Simulation summary

Crystal & Space group & Case & Functional & Remark & Quadrupole interaction constant eQV_zz/h for zirconium-91 [MHz] \\
\hline
monoclinic zirconium oxide & P2$_{1}$/c & (V$_{\mathrm{O}}$–Ti$_{\mathrm{Zr}}$) defect complex, charge 0, spin 1, on the O site with 3 Zr at a mean 2.09 Å, about C1 symmetry, nucleus: Zr with 6 O at 2.04 to 2.16 Å, 4.14 Å from the atom with the most spin & DD-PBE0 on HSE06 geometries & not checked against measurements & -65.1 \\